Calculations on LaBiOSe2 [P4/nmm] with r²SCAN+rVV10 yield a volume of 24.9 Å³ per atom.

Calculations on TbTeI [Pmmn] with HSE06+D3 yield a volume of 36.0 Å³ per atom.

Calculations on SiTe2 [Fdd2] with r²SCAN+rVV10 yield a volume of 35.4 Å³ per atom.

With r2SCAN, we obtain for W2MoMn3B4 [Amm2] a volume of 10.2 Å³ per atom.

With r²SCANh, we obtain for Ti12Sn3GeO32 [C2] a volume of 10.4 Å³ per atom.

Calculations on Ba8Ge7O20(CO4) [P1] with HSE06 yield a volume of 16.8 Å³ per atom.

With r2SCAN, we obtain for BaLa2O2 [I4/mmm] a volume of 34.0 Å³ per atom.

Calculations on Sr3W2N6 [I4/mmm] with r²SCAN+rVV10 yield a volume of 14.7 Å³ per atom.